Calculated properties

BiCuMnSe$_3$ (100) surface (space group P2$_1$/m, no. 11), film thickness 15.1 Å / HISS (remark: not the ground state) / ionization energy: 5.09 eV
Tl5BiTe4, (110) film, about 9 Å thick (on the ordered crystal's own axes) / DFT (r2SCAN) / ionization energy: 4.60 eV
Rb$_4$SSe (11$\bar{2}$0) surface (space group R$\bar{3}$m, no. 166), film thickness 11.0 Å / TASK / ionization energy: 3.07 eV
Cs2SnBr4I2 (space group I4/mmm), (100) surface, 4.0 Å film / AM05 / ionization energy: 5.91 eV
AsCa$_2$Cu$_2$Sb (11$\bar{2}$0) surface (space group P$\bar{6}$m2, no. 187), film thickness 8.6 Å / DFT (PBEsol) / ionization energy: 3.97 eV
C$_4$Hf$_2$SiZr (11$\bar{2}$0) surface (space group P3m1, no. 156), film thickness 5.2 Å / DFT (PBEsol) / ionization energy: 3.66 eV
Sr5CaO6 (space group C2/m), (010) surface, 16.1 Å film / vdW-DF3-opt2 / ionization energy: 3.43 eV
Cl$_2$CuLi$_4$N (100) surface (space group Immm, no. 71), film thickness 7.2 Å / DFT (r2SCAN) / ionization energy: 3.39 eV
Ag$_2$InO$_4$Sc (10$\bar{1}$0) surface (space group P$\bar{3}$m1, no. 164), film thickness 11.2 Å / DFT (r2SCAN) / ionization energy: 5.56 eV
Al$_4$As$_3$GaP$_2$ (11$\bar{2}$0) surface (space group R3m, no. 160), film thickness 4.0 Å / DFT (PBEsol) / ionization energy: 5.70 eV
Ca$_3$N$_2$ (10$\bar{1}$1) surface (space group P$\bar{3}$m1, no. 164), film thickness 8.9 Å / WC / ionization energy: 1.68 eV
NiO$_3$Sn (0001) surface (space group R$\bar{3}$, no. 148), film thickness 9.2 Å / WC / ionization energy: 5.44 eV
CsY2TlSe4 (space group P-6m2), (11-20) surface, 10.3 Å film / HSEsol / ionization energy: 4.57 eV
BiBrO$_2$Sr (010) surface (space group P2$_1$/m, no. 11), film thickness 10.6 Å / hybrid DFT (HSE06) / ionization energy: 5.90 eV
AuS$_2$ScSeSn (010) surface (space group Cmcm, no. 63), film thickness 14.0 Å / DFT (r2SCAN) / ionization energy: 5.05 eV
HfSe$_6$SnZr, 2D form / hybrid DFT (HSE06) / ionization energy: 6.44 eV
H$_4$K$_2$Mg (001) surface (space group I4/mmm, no. 139), film thickness 6.7 Å / LAK / ionization energy: 3.85 eV
BrI$_3$Mg$_2$ (space group Pm, no. 6), 2D form, 1 layer thick / rVV10 / ionization energy: 6.42 eV
Br$_6$K$_3$La (11$\bar{2}$0) surface (space group R$\bar{3}$, no. 148), film thickness 12.4 Å / SOGGA / ionization energy: 6.07 eV
AgAlS$_2$ (010) surface (space group Pna2$_1$, no. 33), film thickness 3.9 Å / DFT (r2SCAN) / ionization energy: 6.56 eV
As$_2$In$_5$N$_2$P (100) surface (space group Imm2, no. 44), film thickness 7.8 Å / DFT (PBEsol) / ionization energy: 5.10 eV
CdS$_2$Zn (010) surface (space group Pmc2$_1$, no. 26), film thickness 6.9 Å / hybrid DFT (HSE06) / ionization energy: 6.52 eV
Br$_3$CaIn (010) surface (space group Cmcm, no. 63), film thickness 13.8 Å / HLE17 / ionization energy: 7.10 eV
I$_2$Sr (010) surface (space group Pbca, no. 61), film thickness 22.7 Å / TM / ionization energy: 6.53 eV
orthorhombic MnKO4(001) surface (space group Pnma), thickness t = 7.4 Å / DFT (r2SCAN) / ionization energy: 7.95 eV
HNSr (001) surface (space group Cmcm, no. 63), film thickness 16.3 Å / HISS / ionization energy: 3.55 eV
PbS$_5$Sr$_4$ (100) surface (space group I4/mmm, no. 139), film thickness 6.3 Å / DFT (r2SCAN) / ionization energy: 3.78 eV
In$_2$S$_3$Si (space group P$\bar{1}$, no. 2), 2D form, 2L / rVV10 / ionization energy: 5.01 eV
BeNaP (11$\bar{2}$0) surface (space group P$\bar{6}$m2, no. 187), film thickness 3.7 Å / DFT (r2SCAN) / ionization energy: 3.45 eV
AlAuS$_2$ (010) surface (space group P2/c, no. 13), film thickness 3.5 Å / mTASK / ionization energy: 5.33 eV
Ag$_3$F$_8$Zn$_2$ (110) surface (space group C2/m, no. 12), film thickness 11.1 Å / BEEF-vdW / ionization energy: 7.41 eV
N$_2$OZr$_2$ (100) surface (space group I4/mmm, no. 139), film thickness 10.0 Å / hybrid DFT (HSE06) / ionization energy: 5.26 eV